Within DFT-r2SCAN, RuP3 (P-1) (T = 600 K) is found to have a κL along a in a single 100 nm grain of 9.4 W/m-K, a lattice thermal conductivity along the b axis within a single 100 nm grain of 8.9 W/m-K and a lattice thermal conductivity along the c axis within a single 100 nm grain of 8.2 W/m-K. BaSrTeSe (R3m) (T = 300 K) was studied in r2SCAN+rVV10, where its κL along a in a single 100 nm grain equals 3.6 W/m-K, its lattice thermal conductivity along the b axis within a single 100 nm grain equals 3.6 W/m-K and its lattice thermal conductivity along the c axis within a single 100 nm grain equals 3.9 W/m-K. Within DFT-r2SCAN, ZrPO4 (Cm) (T = 300 K) is found to have a κL along a in a single 100 nm grain of 4.0 W/m-K, a lattice thermal conductivity along the b axis within a single 100 nm grain of 5.4 W/m-K and a lattice thermal conductivity along the c axis within a single 100 nm grain of 2.9 W/m-K. ZnMnSeS (R3m) (T = 300 K) was studied in DFT-r2SCAN, where its κL along a in a single 100 nm grain equals 7.0 W/m-K, its lattice thermal conductivity along the b axis within a single 100 nm grain equals 7.0 W/m-K and its lattice thermal conductivity along the c axis within a single 100 nm grain equals 5.3 W/m-K. barium bromoiodide (Pnma) (T = 300 K) was studied in r2SCAN+rVV10, where its κL along a in a single 100 nm grain equals 0.97 W/m-K, its lattice thermal conductivity along the b axis within a single 100 nm grain equals 0.93 W/m-K and its lattice thermal conductivity along the c axis within a single 100 nm grain equals 1.0 W/m-K. Within DFT-r2SCAN, Ba3MgTaNbO9 (P3m1) (T = 600 K) is found to have a κL along a in a single 100 nm grain of 2.5 W/m-K, a lattice thermal conductivity along the b axis within a single 100 nm grain of 2.5 W/m-K and a lattice thermal conductivity along the c axis within a single 100 nm grain of 2.1 W/m-K. TlPTeO5 (P-1) (at 300 K) was studied in DFT-r2SCAN, where its κL along a in a single 100 nm grain equals 1.5 W/m-K, its lattice thermal conductivity along the b axis within a single 100 nm grain equals 0.63 W/m-K and its lattice thermal conductivity along the c axis within a single 100 nm grain equals 0.71 W/m-K. Within DFT-r2SCAN, zirconium nitride fluoride (P21/c) (T = 600 K) is found to have a κL along a in a single 100 nm grain of 2.0 W/m-K, a lattice thermal conductivity along the b axis within a single 100 nm grain of 4.0 W/m-K and a lattice thermal conductivity along the c axis within a single 100 nm grain of 4.9 W/m-K. LiCaSb (Pnma) (T = 600 K) was studied in DFT-r2SCAN, where its κL along a in a single 100 nm grain equals 1.5 W/m-K, its lattice thermal conductivity along the b axis within a single 100 nm grain equals 1.6 W/m-K and its lattice thermal conductivity along the c axis within a single 100 nm grain equals 1.2 W/m-K. Within DFT-r2SCAN, SrAg2O4 (I41/a) (T = 300 K) is found to have a κL along a in a single 100 nm grain of 7.3 W/m-K, a lattice thermal conductivity along the b axis within a single 100 nm grain of 7.3 W/m-K and a lattice thermal conductivity along the c axis within a single 100 nm grain of 8.5 W/m-K. silver antimonate (C2/m) (T = 600 K) was studied in DFT-r2SCAN, where its κL along a in a single 100 nm grain equals 1.8 W/m-K, its lattice thermal conductivity along the b axis within a single 100 nm grain equals 1.4 W/m-K and its lattice thermal conductivity along the c axis within a single 100 nm grain equals 0.86 W/m-K. Within DFT-r2SCAN, Li4SrP2 (R-3m) (T = 300 K) is found to have a κL along a in a single 100 nm grain of 3.2 W/m-K, a lattice thermal conductivity along the b axis within a single 100 nm grain of 3.2 W/m-K and a lattice thermal conductivity along the c axis within a single 100 nm grain of 1.6 W/m-K. Within DFT-r2SCAN, AgGa3As2Se2 (P-4m2) (T = 600 K) is found to have a κL along a in a single 100 nm grain of 1.2 W/m-K, a lattice thermal conductivity along the b axis within a single 100 nm grain of 1.2 W/m-K and a lattice thermal conductivity along the c axis within a single 100 nm grain of 0.41 W/m-K. Within r2SCAN+U, La2TiVO6 (P21/c) (T = 300 K) is found to have a κL along a in a single 100 nm grain of 3.0 W/m-K, a lattice thermal conductivity along the b axis within a single 100 nm grain of 2.6 W/m-K and a lattice thermal conductivity along the c axis within a single 100 nm grain of 3.1 W/m-K. hexaindium heptasulfide (P21/m) (T = 300 K) was studied in DFT-r2SCAN, where its κL along a in a single 100 nm grain equals 0.54 W/m-K, its lattice thermal conductivity along the b axis within a single 100 nm grain equals 0.98 W/m-K and its lattice thermal conductivity along the c axis within a single 100 nm grain equals 0.39 W/m-K. Within r2SCAN+rVV10, Cr2SeS3 (P3m1) (T = 300 K) is found to have a κL along a in a single 100 nm grain of 27 W/m-K, a lattice thermal conductivity along the b axis within a single 100 nm grain of 27 W/m-K and a lattice thermal conductivity along the c axis within a single 100 nm grain of 0.48 W/m-K.